formula & case & theory & remark & result \\
\hline
bare W(110) & surface W atom (bonded to 10 W, and to C of the adsorbate; level with the adsorbate-free surface's top heavy atom; one of 2 alike) beside reacted GaMe3 (split into CH3Ga (on W) and 2 × CH3 (on W)), coverage 0.88 per nm² & r2SCAN ΔSCF on r2SCAN+rVV10 geometries & its lab check passed, but had no case like this; other products may be lower & tungsten 4f7/2 electron binding energy below the Fermi level after calibration against a single experimental peak 31.20 eV; XPS chemical shift of W 4f7/2 from the substrate component -0.19 eV; initial-state contribution to the W 4f7/2 core-level shift relative to the substrate peak -0.09 eV; final-state contribution to the W 4f7/2 core-level shift relative to the substrate peak -0.10 eV \\
monoclinic HfO2(010) between W(110) electrodes & W atom (bonded to 14 W at 2.69 to 3.19 Å; 4.4 Å into the electrode from the electrode's outer plane) in a stack & r2SCAN ΔSCF & atoms' shifts narrowly missed their lab check; one small model of the interface & W 4f7/2 CEBE (zero at E$_{F}$, scale calibrated to one measured line) 31.03 eV; relative W 4f binding energy (mean line inside the electrode set to zero) 0.00 eV \\